Computed values

Cu2HgO4 (I41/amd), neutral Hg-on-Cu antisite, 28-atom cell, from the pure elements | PET-OMat-S (machine-learned potential) | defect formation energy: 1.78 eV
magnesium indium aluminum oxide Mg₃InAlO₆ (R3m, #160), point defect V_O⁰ (site 6 of 6), 33-atom cell, from the pure elements | HSE06 hybrid DFT (remark: doubtful: it includes the strain energy of another functional's geometry) | defect formation energy: 4.94 eV